DFT results

formula; space group; system; functional; remark; result
zinc-blende GeSi; F4̄3m; Re substitutional on Ge, ordered structure, -1 charge state, defect concentration 1×10²⁰ cm⁻³, electron-phonon scattering neglected; r²SCAN + T-matrix and Boltzmann transport; "this method missed its lab check on dopants that give free carriers; the real, disordered material conducts heat much less well"; "lattice contribution to the thermal conductivity at 200 K 65.2 W m⁻¹ K⁻¹; lattice contribution to the thermal conductivity at 400 K 39.6 W m⁻¹ K⁻¹; lattice contribution to the thermal conductivity at 600 K 30.0 W m⁻¹ K⁻¹"
SiHCl₃/Mo(111); -; -; r²SCAN+rVV10//rev-vdW-DF2; "the same calculation in rev-vdW-DF2 missed its lab check on binding energies; some starts fell apart, so it may be short-lived"; "adsorption free energy in the harmonic approximation at 200 °C and 10 Pa 0.32 eV; adsorption free energy in the harmonic approximation at 300 °C and 10 Pa 0.55 eV; adsorption free energy in the harmonic approximation at 400 °C and 10 Pa 0.78 eV"
SiMe3(NHSiMe3) adsorbed on Si(100)-(2×1), with one NH2 and one H on each dimer, and every NH2 on the same side of the row; -; molecular adsorption, coverage 0.85 nm⁻²; ωB97M-V//r²SCAN+rVV10; not checked against measurements; adsorption energy, negative when adsorption is favourable -0.70 eV
non-crystalline Si₃N₄ with 4.3 surface NH₂ and 4.3 surface NH per square nanometer; -; "reaction [C5H7O2]* + Ru(PhEt)(Et-chd) → [C5H7O2]Ru(PhEt)* + Et-chd (Ru(PhEt)(Et-chd) = (1-ethyl-1,4-cyclohexadiene)(ethylbenzene)ruthenium) at a full inhibitor layer of acetylacetone (enol) (bound by Hacac + NH2* → C5H7O2* + NH3; 3.4 per nm²), less one molecule per cell,, supercell area of 1.16 nm²"; rev-vdW-DF2//r²SCAN+rVV10; "not checked against measurements; its edge-sharing tetrahedra may be unusually reactive; one patch of a glass that a learned potential made; the slab has a lower form"; reaction energy between isolated reactants and isolated products 2.21 eV
OH-terminated amorphous Ta₂O₅ (4.7 OH nm⁻²); -; "reaction Ru(tmm)(CO)3 → Ru(tmm)(CO)2* + CO (Ru(tmm)(CO)3 = tricarbonyl(trimethylenemethane)ruthenium) at a full inhibitor layer of bis(dimethylamino)dimethylsilane (bound by SiMe2(NMe2)2 + H* → SiC4H12N* + C2H7N; 3.1 per nm²), cell footprint 1.27 nm², gas pressure set to 10 Pa"; transition-state theory on rev-vdW-DF2//r²SCAN+rVV10; "not checked against measurements; from a constrained structure, not a true saddle; one patch of a glass that a learned potential made; the slab has a lower form; with estimated vibrations"; log10 k_fwd (k_fwd in s⁻¹, adsorbed reactant) at 250 °C -31.1
isolated slab of 6 cation layers cleaved from bulk Fm-3m fluorite CeO₂ parallel to (100); -; 2 H₂O(ads) per side per cell, cell area 29 Å²; PBEsol on r²SCAN+rVV10 geometries; "not checked against measurements; sensitive to the arrangement of H"; magnitude of the vacuum-level step across the film 0.00 eV
C; P6₃/mmc; graphite-like structure, [101̄0] tensile loading, zero lateral and shear stresses; r²SCAN+rVV10; -; "true stress σ at a tensile strain of 15% 102.8 GPa; true stress σ at a tensile strain of 17.5% 105.8 GPa; true stress σ at a tensile strain of 20% 106.9 GPa; true stress σ at a tensile strain of 22.5% 105.4 GPa; true stress σ at a tensile strain of 25% 97.9 GPa"
gas-phase dissociative electron attachment e⁻ + SiMe3(SMe) → SiMe2(SMe) + CH3⁻; -; -; ωB97M-V//ωB97X-D3(BJ); not checked against measurements; thermochemical onset at 0 K 3.88 eV
an O vacancy with 2 N in place of 2 O beside it near the interface of amorphous Al2O3 on amorphous InGa3Zn2O8; -; 0.7 Å into the amorphous Al2O3 from interface 1; TASK; "one site in one model; shallow levels aren't counted; includes a wider rearrangement of the stack"; "stable charge state at the a-InGa₃Zn₂O₈ VBM 4 e; stable charge state at the CBM of amorphous InGa₃Zn₂O₈ 0.00 e"
bare W(110) surface versus an amorphous Si₃N₄ surface with 4.3 NH₂ per nm² and 4.3 NH per nm²; -; "initial uptake of bis(cyclopentadienyl)dimethylhafnium after the inhibitor acetylacetone (enol) (100 Pa; a layer with a one-molecule gap in each cell wherever it stays), at 10 Pa precursor"; transition-state theory on optB88-vdW//r²SCAN+rVV10 (no better than guessing on published processes); "r2SCAN+rVV10 missed its lab check on sticking probabilities; first steps on ideal surfaces, not a film's selectivity; one patch of a glass that a learned potential made; the limits are for a further step that takes 1 s or no time; the slab has a lower form; this approach missed its lab check on selectivity; uptake on W(110) is rough"; "lower bound on the uptake rate on W(110) relative to that on Si₃N₄ at 250 °C, as log10 12.3; lower bound on the uptake rate on W(110) relative to that on Si₃N₄ at 350 °C, as log10 8.1; upper limit of the common logarithm of the uptake rate on W(110) divided by that on Si₃N₄, 250 °C 24.0; upper limit of the common logarithm of the uptake rate on W(110) divided by that on Si₃N₄, 350 °C 21.0"
tetragonal TiPbO₃; P4mm; Zn interstitial; r²SCAN with HSE06 band edges + a polaron self-interaction correction; "a lower state may be missing; the host's gap is unsure"; "ε(2+/+) − Ev 2.86 eV; Ec − ε(2+/+) 0.20 eV"
SnF4(001); -; reaction Sn* + F* + H2(g) → SnH* + HF(g) at a top Sn atom (originally bonded to 6 F), 1.65 nm² cell; ωB97M-V//r²SCAN+rVV10; "not checked against measurements; a state may be metastable"; reaction energy for uptake of the ligand 0.02 eV
isolated slab with 6 metal-atom layers built from bulk P42/nmc Hf₀.₅Zr₀.₅O₂ in the (110) orientation; -; indexing cell: 3.6 × 3.6 × 5.2 Å, cation order: alternating Hf/Zr planes, HCl coverage: 2 per 26 Å² cell on each face; r²SCAN+rVV10; "the same calculation in HSE06 missed its lab check; it may have no barrier to the lower form; sensitive to the arrangement of H; only metastable; the k-mesh can miss a band edge"; ionization energy (IE) from the bulk VBM to the mean vacuum level of the two faces 8.89 eV
a-In-Zn-O (cation ratio In:Zn = 1:3); -; "O atom (bonded to 3 In and 1 Zn; 3.42 Å from the defect) at an O vacancy holding one H (charge +1; as H on metal; the missing O was bonded to 2 In and 2 Zn; nearest metals Zn at 1.8 Å, In at 2.2 Å, In at 2.4 Å, Zn at 2.6 Å and Zn at 3.0 Å)"; r²SCAN; "such values missed their lab check; a learned potential made the glass"; "¹⁷O quadrupole coupling constant (C_Q) 1.84 MHz; electric field gradient asymmetry parameter 0.54"
SiO₂ cluster model Si(OSiH₃)₂(OH)-OSiH₃ in the intermediate state of its Si–O bond-breaking reaction with OH⁻ in water; -; "3 further explicit waters, etchant at 1 mol/L, associative path; at this point: adduct"; ωB97M-V/SMD//B3LYP-D4; -; "Wiberg bond index (WBI) for the Si-O bond to the departing group 0.52; charge of the central Si in Knizia's intrinsic atomic orbital scheme 1.84 e; leaving-oxygen IAO charge -1.02 e"
interstitial H in amorphous In-Ga-Zn oxide (In:Ga:Zn = 1:2:1); -; mean over sites; HISS; "a learned potential made the glass; not checked against measurements"; charge transition level ε(+1/-1) below the CBM with the -1 state restricted to the hydride -0.31 eV